DFT results

[r2SCAN with hybrid band edges] amorphous Ti0.6Zr0.4O2 on GaN (remark: a learned potential made the glass): hole barrier = 1.054 eV
[r2SCAN+rVV10 with HSE06 band edges] GeS/InSe heterobilayer: electron barrier from the lower sheet into the upper = 0.959 eV
[r2SCAN+rVV10 with HSE06 band edges] film of Pb(111) on LaPO4(001): electron barrier = 2.94 eV
[HSE06 hybrid DFT] I-42d CdGeAs2(110) on I-42d AgAlSe2(110) (remark: not checked against measurements): valence offset (film less substrate) = 1.02 eV, conduction offset (film less substrate) = -0.83 eV
[r2SCAN with HSE06 band edges] CdS(0001)/CoGa3 interface (remark: this method failed its lab check): electron barrier = 0.11 eV, hole barrier = 2.05 eV
[r2SCAN with HSE06 band edges] BAs(110)/Ir interface (remark: this method failed a lab check: a barrier's change between two contacts on one III–V crystal; this method failed a lab check: a barrier's change between two nitrides or other such compounds on Si or Ge): electron barrier = 1.38 eV, hole barrier = 0.38 eV
[r2SCAN+rVV10 with HSE06 band edges] Al(100) contact on CoCr2O4(110) (remark: this method failed a lab check: a barrier's change between two metals on one substrate): electron barrier = 1.56 eV, hole barrier = 2.30 eV
[r2SCAN+rVV10] Im-3m Cr(100) on P42/mnm MnO2(100): shortest distance across = 1.91 Å, interface dipole = -3.03 eV
[r2SCAN with HSE06 band edges] GaAs(001)/Ni2B interface (remark: this method failed its lab check): electron barrier = 0.68 eV, hole barrier = 0.55 eV
[dielectric-dependent PBE0] amorphous Al0.8Ca0.2O1.4/GaP heterojunction (remark: a learned potential made the glass; this method failed its lab check): calculated insulator gap = 6.984 eV
[r2SCAN+rVV10] film of Pd(111) on corundum-structured In2O3(01−12) (remark: this method failed a lab check: a work of adhesion's change between two substrates): work of separation = 1.88 J/m², work of adhesion (at most twice the metal's surface energy) = 1.88 J/m², contact angle = 90 degrees
[r2SCAN+rVV10] P63/mmc NiSb(0001) on P63/m Si3N4(0001): shortest distance across = 1.88 Å, interface dipole = -1.32 eV
[r2SCAN+rVV10] SrGa4O7(100) covered by FePt(101): shortest distance across = 1.96 Å, interface dipole = -0.96 eV
[a dielectric-dependent hybrid with spin–orbit coupling] β-Al0.75Ga1.25O3/β-AlGaO3 on β-Al0.5Ga1.5O3(001) (remark: this method failed a lab check: barrier for holes): hole barrier from the first layer into the second = 0.050 eV
[r2SCAN with HSE06 band edges] H-terminated diamond(110)/Ti3Sb interface (remark: this method failed its lab check): electron barrier = 4.92 eV, hole barrier = 0.38 eV
[r2SCAN+rVV10] film of Al3Sc(111) on LiYF4(101): spacing = 1.94 Å